{"compound": "O on Se's site in free-standing monolayer WSe2 (2H) under 2% biaxial tension", "method": "dielectric-dependent range-separated hybrid r2SCAN", "lowest-energy charge state for a mid-gap Fermi level [e]": 0.00, "sole thermodynamically stable charge [e]": 0.00}
{"compound": "vanadium-for-tungsten substitution paired with an adjacent hydrogen adatom in free-standing 2H-phase monolayer WS2", "method": "rev-vdW-DF2", "lowest-energy charge state for a mid-gap Fermi level [e]": 0.00}
{"compound": "single F atom adsorbed on a suspended 2H-MoS2 monolayer", "method": "rev-vdW-DF2", "lowest-energy charge state for a mid-gap Fermi level [e]": 0.00}